Calculated properties

cubic ordered Sr0.5Ca0.5Al2O4 (F-43m) by MACE-MPA-0 (machine-learned potential) -> volume per atom 11.5 Å³/atom
tetragonal Co2Ga3Mn (P4/mmm), -1.2% (110) biaxial strain by LDA -> DOS within ~0.2 eV of EF 0.468 states/eV per atom, spin polarization around the Fermi energy -10.68 %, maximum local spin moment 2.340 μ_B
tetragonal Br2ClInMg (P4/mmm) by HSE06 -> volume per atom 28.2 Å³/atom
NaMgPO4 (I-4), at 20 GPa by optB86b-vdW -> computed lowest direct band-gap energy E_dir 6.378 eV
GaAl2BAs4 (P3m1) by PET-OMAD-S (machine-learned potential) (remark: without LO-TO splitting) -> highest-frequency Γ mode without LO–TO splitting 603 cm⁻¹
orthorhombic CoMo (Pmma) by HSE06 -> ΔHf 0.48 eV atom⁻¹
trigonal AlGa2Pt2 (P-3m1) by r2SCAN -> room-temperature resistivity 9.0 μΩ cm
NbRu2 (I4/mmm) by PET-OMat-S (machine-learned potential) -> volume per atom 15.4 Å³/atom